Computed values

* the transition state in the aqueous cleavage of the W-O bond of WO2(OH)-OWO2OH (a cluster model of WO3) by OH⁻, 2 further explicit waters, etchant at 1 mol/L, hydrolysis; at this point: W-O breaks: ωB97M-V/SMD//B3LYP-D4 Wiberg index of the scissile W–O bond to the leaving group 0.04